With harmonic transition-state theory on RPBE//rev-vdW-DF2, we obtain for the elementary step MoO₂I₂* + B* ⟶ MoO₂I* + BI* on B-precovered Mo(321) at 16.2 B per nm² (1.11 nm² surface supercell) (remark: it may split as it lands; the search may have missed a lower arrangement of the layer; may be too fast, as any rise to the separated fragments isn't counted) a log10 of the forward rate constant in s⁻¹ (200 °C, per site at unit coverages) of 11.4, a log10 of the forward rate constant in s⁻¹ (300 °C, per site at unit coverages) of 11.7 and a log10 of the forward rate constant in s⁻¹ (400 °C, per site at unit coverages) of 11.9.

Calculations on the reaction Ir(C2H4)2(acac)* → Ir(CH3C(O)CC(CH3)O)(C2H4)2* + H* on Ir(211) precovered with 6.6 CH3 per nm² (1.82 nm² cell, acac: acetylacetonate) with harmonic transition-state theory on RPBE//rev-vdW-DF2 (remark: the barrier may be far too high, as the path may not begin at the reactant's lowest pose; DFT didn't follow the whole path; may be too fast, as any rise to the separated fragments isn't counted; the reactant is unbound in this method, so this means little) yield a log10 of the forward rate constant in s⁻¹ (200 °C) of -30.6, a log10 of the forward rate constant in s⁻¹ (300 °C) of -23.1 and a log10 of the forward rate constant in s⁻¹ (400 °C) of -17.9.